Simulation summary

Within DD-r2SCAN, Ga at the Ge position (Ga(Ge)) in rutile germanium oxide [P4₂/mnm] (global-minimum configuration found for each charge state) (remark: the supercell may bias an open shell's anisotropy; not checked against measurements) is found to have a lowest principal value of the elastic dipole (positive if it expands the crystal) (charge 0) of 4.1 eV, a middle principal value of the elastic dipole (positive if it expands the crystal) (charge 0) of 8.1 eV and a highest principal value of the elastic dipole (positive if it expands the crystal) (charge 0) of 9.4 eV. Within r2SCAN+rVV10, the reaction Y-O + H2O → Y-OH + H-O of one molecule with one Y-O bond in glassy Y₂O₃ (at one 2.27 Å bond picked for a low product and as typical, with the attacked Y bonded to 7 O, and the leaving O to 4 Y at angles of 93°, 123° and 133° to the bond) (remark: a learned potential made the glass; other bonds change too; the attacked bond doesn't fully break) is found to have a zero-point correction to the transition-state energy (relative to the free gas and the empty glass) of 0.01 eV and a zero-point correction to the reaction energy (from the free gas and the empty glass) of 0.09 eV. Ag on Si's site in diamond cubic Si [Fd-3m] (charge +1, no free-carrier scattering, 1e20 defects/cm³) was studied in r2SCAN + T-matrix and Boltzmann transport (remark: this method missed its lab check on dopants that give free carriers; rough, as its electronic state depends on the k-points; sensitive to a small gap between the defect's levels), where its mean phonon-defect scattering rate from the force-constant change alone (1 THz) equals 2.4 ns⁻¹, its mean phonon-defect scattering rate from the force-constant change alone (1.5 THz) equals 27 ns⁻¹, its mean phonon-defect scattering rate from the force-constant change alone (2 THz) equals 350 ns⁻¹, its mean phonon-defect scattering rate from the force-constant change alone (3 THz) equals 190 ns⁻¹, its mean phonon-defect scattering rate from the force-constant change alone (4 THz) equals 170 ns⁻¹ and its mean phonon-defect scattering rate from the force-constant change alone (6 THz) equals 130 ns⁻¹. A Zn atom (bonded to 4 O; 3.69 Å from the defect) at an O vacancy (charge 0; the missing O was bonded to 2 In, 1 Ga and 1 Zn; nearest metals Ga at 1.5 Å, Zn at 2.2 Å, In at 2.3 Å, In at 2.8 Å and Ga at 3.3 Å) in amorphous InGaZnO4 (cooled at 270 K/ps) was studied in LAK on r2SCAN geometries (remark: such values missed their lab check; a learned potential made the glass), where its quadrupole coupling C_Q of ⁶⁷Zn equals 24.6 MHz. Within transition-state theory on r2SCAN+rVV10, MoCl5 adsorbed on a full inhibitor layer of butanoic acid (bound by nPrCOOH + OH* → C4H7O2* + H2O; 3.4 per nm²) on amorphous SiO2 with 4.1 OH per nm² (1.45 nm² cell) (remark: not checked against measurements; one patch of a glass that a learned potential made; the slab has a lower form; with estimated vibrations) is found to have a Arrhenius activation energy of molecular desorption (400 °C) of 1.21 eV, a log10 of the prefactor of molecular desorption in s⁻¹ (400 °C) of 17.6, a log10 of the rate constant of molecular desorption in s⁻¹ (250 °C) of 5.9, a log10 of the rate constant of molecular desorption in s⁻¹ (400 °C) of 8.5 and a log10 of the rate constant of molecular desorption in s⁻¹ (550 °C) of 10.1. The initial uptake of HfCl4 after the inhibitor p-toluidine (100 Pa; a full layer wherever it stays) on bare W(110) versus amorphous Si3N4 with 4.3 NH2 and 4.3 NH per nm² (precursor at 10 Pa) was studied in transition-state theory on optB88-vdW//r2SCAN+rVV10 (no better than guessing on published processes) (remark: r2SCAN+rVV10 missed its lab check on sticking probabilities; first steps on ideal surfaces, not a film's selectivity; one patch of a glass that a learned potential made; the limits are for a further step that takes 1 s or no time; the slab has a lower form; this approach missed its lab check on selectivity; uptake on Si3N4 may be too high), where its lower limit of log10 of the uptake rate on W(110) over that on Si3N4 (150 °C) equals -10.9, its lower limit of log10 of the uptake rate on W(110) over that on Si3N4 (250 °C) equals -9.8, its lower limit of log10 of the uptake rate on W(110) over that on Si3N4 (350 °C) equals -9.1, its upper limit of log10 of the uptake rate on W(110) over that on Si3N4 (150 °C) equals 0.0, its upper limit of log10 of the uptake rate on W(110) over that on Si3N4 (250 °C) equals -4.4 and its upper limit of log10 of the uptake rate on W(110) over that on Si3N4 (350 °C) equals -4.5. a Si dangling bond (backed by two Si and one O) with P in place of the Si near the interface of Al2O3 on Si(001) (distance from interface 1 0.6 Å, within Si, upper (001) face adjoining Al₂O₃) was studied in TASK (remark: one site in one model; one charge is only metastable; the same calculation in HSE06 missed its lab check), where its transition level above valence band of Si (+1/0) equals -0.42 eV and its transition level above valence band of Si (0/-1) equals -0.15 eV. Se_As at the (111) intrinsic stacking fault in GaAs (gallium(III) arsenide) [F4̄3m] (charge state +1) was studied in PBEsol on rescaled r2SCAN geometries (VASP) (remark: not checked against measurements; uncertain by about 0.005 eV from the potential step across the fault), where its segregation energy (on the site nearest the fault plane, negative if bound, from the side of the polar fault on which the guest's energy is lower) equals -0.025 eV. A Ta substitutional (Ta(Rh)) in Rh (metallic rhodium) [Fm3̄m] was studied in r2SCAN, where its relaxation volume (216-site supercell) equals 3.7 Å³, its distance from the defect atom to the nearest Rh atom equals 2.69 Å and its Bader charge of the Ta defect atom equals 1.63 e. Within optB88-vdW//rev-vdW-DF2, CH₃NH₂* dissociation to CH₃NH* + H* at the (321) surface of molybdenum (remark: the same calculation in rev-vdW-DF2 missed its lab check) is found to have an activation barrier from the adsorbed reactant of 0.68 eV and an energy of the transition state relative to the gas-phase reactant of -0.70 eV. Within LDA, wurtzite-type AlN containing Hf at 6.25% of cation sites and charge-balancing cation vacancies at 2.08% of cation sites ((0001)-oriented film at -1% biaxial strain, single Al₄₄Hf₃N₄₈ special quasirandom structure, monodomain) (remark: not checked against measurements) is found to have an elastic constant C11 of 374 GPa, an elastic constant C12 of 156 GPa, an elastic constant C13 of 117 GPa, an elastic constant C33 of 341 GPa and an elastic constant C44 of 100 GPa. a vacancy of Sb beside a vacancy of Sb in free-standing monolayer antimonene (buckled honeycomb) was studied in HSE06, where its most stable charge with Fermi level in mid gap equals 0.00 e, its highest stable charge equals 0.00 e and its lowest stable charge equals -1 e. Within r2SCAN+rVV10, wurtzite-type Al₀.₇₅Sc₀.₂₅N containing Zr at 6.25% of cation sites and charge-balancing cation vacancies at 2.08% of cation sites ((0001) film, in-plane biaxial strain -1%, a single quasi-random Al₃₂Sc₁₂Zr₃N₄₈ configuration) is found to have a mean Born effective charge of Al (perpendicular to c) of 2.64 e, a mean Born effective charge of Al (along c) of 2.74 e, a mean Born effective charge of Sc (perpendicular to c) of 3.02 e, a mean Born effective charge of Sc (along c) of 3.34 e, a mean Born effective charge of Zr (perpendicular to c) of 3.89 e and a mean Born effective charge of Zr (along c) of 4.62 e. Within ωB97X-D3(BJ), the gas-phase ligand exchange RhCl(CO)2 + Zn(C2H5)2 → Rh(C2H5)(CO)2 + Zn(C2H5)Cl is found to have a reaction entropy at 298 K and 1 bar of -20.9 J/(mol K) and a zero-point contribution to the reaction enthalpy of 0.1 kJ/mol. the dissociation of SiBr₃N(CH₃)₂* into SiBr₂N(CH₃)₂* and Br* on Si-terminated hexagonal MoSi₂(101̄1) was studied in optB88-vdW//rev-vdW-DF2 (remark: not checked against measurements; the surface itself rearranges), where its reaction energy (each species adsorbed separately) equals -1.23 eV. Within r2SCAN+rVV10 with HSE06 band edges, As in an interstitial position (Asᵢ) in 3R-molybdenum(IV) sulfide (remark: a lower state may be missing; a charge may not be stable; an unsure finite-size correction) is found to have a transition level above valence band (+3/+2) of 0.24 eV and a transition level below conduction band (+3/+2) of 1.18 eV. C on B's site in zinc-blende BP [F-43m] (charge +1, no free-carrier scattering, 1e20 defects/cm³, 300 K, relaxation-time approximation) was studied in PBEsol (partly with r2SCAN force constants) + T-matrix and Boltzmann transport (remark: the same calculation in r2SCAN missed its lab check on dopants that give free carriers), where its phonon frequency (below which 50% of the heat is carried) equals 5.2 THz and its phonon mean free path (below which 50% of the heat is carried) equals 680 nm. A C atom (in C4H12NSi; bonded to 3 H and N; one of 2 alike) of reacted SiMe3(NMe2) (split into C4H12NSi (on Al and N) and CH3 (on Al)) on pristine AlN(101̄0) (1.08 nm⁻² coverage) was studied in HSE06 ΔSCF on r2SCAN+rVV10 geometries (remark: its lab check passed, but had no case like this; other products may be lower), where its core-level C 1s binding energy (from the vacuum level of the adsorbate-free surface, calibrated to one measured line) equals 291.17 eV. an isolated H⁰–Mo⁰ atom pair (lowest electronic state obtained, classical binary collision, repulsive part of the potential only, hydrogen on molybdenum at rest, incident energy in the lab frame) was studied in scalar-relativistic r2SCAN (remark: not checked against measurements), where its nuclear stopping cross section (at 101 eV) equals 2.27 eV Å², its nuclear stopping cross section (at 303 eV) equals 3.20 eV Å², its nuclear stopping cross section (at 1011 eV) equals 3.59 eV Å² and its nuclear stopping cross section (at 3032 eV) equals 3.39 eV Å². Within r2SCAN, Re at an Ta site in a-Ru₅₀Ta₅₀ (unweighted average over sites) (remark: not checked against measurements; a learned potential made the glass; only 1 site gave a value; sites were chosen for an easy hop of the host's atom) is found to have a binding energy to a neighbouring Ta vacancy (positive if they attract) of -0.04 eV. Within r2SCAN on HSE06 geometries, the O-O pair (Oᵢ–Oᵢ) in alpha-aluminium oxide [R3̄c] (charge +2, spin 1, about C1 symmetry, nucleus: O with 4 Al at 1.87 to 1.99 Å, 2.41 Å from the atom with the most spin) is found to have a quadrupole coupling eQVzz/h of ¹⁷O of 1.59 MHz and a net spin on the atom (in its Voronoi cell) of 0.078 electrons. A Zn atom (neighbours O at 1.95, 2.03, 2.03 and 2.06 Å; nearest metal In at 2.97 Å; 3.75 Å from the defect) at an O vacancy (charge +2; the missing O was bonded to 4 In; nearest metals In at 1.8 Å, In at 2.2 Å, In at 2.2 Å, In at 2.8 Å and In at 3.6 Å) in amorphous In-Ga-Zn oxide (In:Ga:Zn = 5:1:6) was studied in HSE06 on r2SCAN geometries (remark: such values missed their lab check; a learned potential made the glass; includes a lasting rearrangement of the glass), where its quadrupole coupling C_Q of ⁶⁷Zn equals -16.2 MHz and its field-gradient asymmetry η equals 0.79. Within LAK on r2SCAN geometries, a Zn atom (bonded to 4 O and 1 H; to 5 O without the defect; 1.72 Å from the defect) at an O vacancy holding two H (charge 0; as two H on metals; the missing O was bonded to 2 In and 2 Zn; nearest metals Zn at 1.9 Å, Zn at 2.3 Å, In at 2.4 Å, In at 2.6 Å and Zn at 2.7 Å) in a-InZnO (In:Zn = 1:3) (remark: such values missed their lab check; a learned potential made the glass; includes a lasting rearrangement of the glass) is found to have a quadrupole coupling C_Q of ⁶⁷Zn of 14.2 MHz. the reaction [Zn(C₃H₄N₂)(H₂O)₅]²⁺ ⇌ [Zn(C₃H₄N₂)(OH)(H₂O)₃]⁺ + H₂O + H⁺ in aqueous solution (ligand, in any protonation state: imidazole) was studied in ωB97M-V/SMD//B3LYP-D4 with 12 explicit outer waters plus a DLPNO-CCSD(T) correction found without them (remark: the same calculation in ωB97M-V/SMD missed its lab check; the method's mean absolute error on like measurements is 1.9 log units), where its pKa at 25 °C equals 6.8. Fe-doped Pbcn HfO₂ (6.25 cat.% Fe) with compensating O vacancies on 1.56% of O sites (relaxed lattice parameters and positions (zero stress), one Hf₃₀Fe₂O₆₃ SQS, no configurational averaging) was studied in HSE06 on r2SCAN+rVV10 geometries (remark: not checked against measurements), where its energy relative to the polar Pca21 phase equals 0.0 meV per formula unit. An H atom (of a hydroxyl; nearest O at 0.980 and 1.76 Å; its O has Zn at 1.93 Å (which has 4 O), Zn at 1.98 Å (4 O)) at interstitial H (charge -1; as a hydroxyl; nearest metals Zn at 2.4 Å, Zn at 2.5 Å, Zn at 2.6 Å, Ga at 2.6 Å and Zn at 3.0 Å) in amorphous In-Ga-Zn oxide (In:Ga:Zn = 1:3:6) was studied in HSE06 on r2SCAN geometries (remark: such values missed their lab check, which had only other elements; a learned potential made the glass; metals trap two of the electrons, and in HSE06 such forms are almost never as stable as charge +1; includes a lasting rearrangement of the glass), where its quadrupole coupling C_Q of ²H equals 0.243 MHz and its field-gradient asymmetry η equals 0.06. Within r2SCAN, Hf_Al-V_Al pair in HfAl [Cmcm] (remark: not checked against measurements; uses lower magnetic states in which it wasn't relaxed) is found to have a binding energy (positive if they attract) (Al vacancy and Hf on Al's site) of 0.23 eV. the (112̄0) 180° domain wall in wurtzite Al₀.₇₉₂Sc₀.₂₀₈N ({11-20} inversion domain boundary, 240 sites, one random draw of the alloy disorder) was studied in r2SCAN+rVV10, where its mean bond length of Al (inside a domain) equals 1.904 Å, its mean bond length of Sc (inside a domain) equals 2.060 Å, its mean bond length of Al (at the wall) equals 1.899 Å and its mean bond length of Sc (at the wall) equals 2.054 Å. the first transition state in the aqueous cleavage of the Si-O bond of SiF3-OB(OH)2 (a cluster model of borosilicate glass) by HF (3 further explicit waters, etchant at 1 mol/L, associative path; at this point: Si-F forms and H transfer) was studied in ωB97M-V/SMD//B3LYP-D4, where its Si-O Wiberg bond order (bond to the leaving group) equals 0.75, its intrinsic atomic orbital charge on the central Si equals 2.11 e, its intrinsic atomic orbital charge on the leaving O equals -0.87 e and its Si-F Wiberg bond order (forming bond) equals 0.15. A freestanding 1.24-nm-thick (100)-oriented thin film of CoSi₂ (cobalt disilicide) [Fm3̄m] (9 atomic planes, top and bottom surfaces terminated by silicon) was studied in r2SCAN, where its relaxed interlayer spacing (layers 1 and 2 from the top) equals 1.293 Å, its relaxed interlayer spacing (layers 2 and 3 from the top) equals 1.344 Å and its relaxed interlayer spacing (layers 3 and 4 from the top) equals 1.312 Å. one Al atom filling a monovacancy 3.8 Å beneath the Ir(100) surface was studied in BEEF-vdW on rescaled rev-vdW-DF2 geometries (remark: the same calculation in rev-vdW-DF2 missed its lab check on pure metals; the real surface reconstructs, unlike this one), where its substitution energy (Al taken from solid Al, Ir returned to solid Ir) equals -1.31 eV. Within r2SCAN, interstitial Mn in 3C-SiC [F-43m] (in the lowest form on its migration path) (remark: not checked against measurements) is found to have an isotropic principal value of the elastic dipole (positive if it expands the crystal) (charge +2, Fermi level at the valence band top) of 17.4 eV.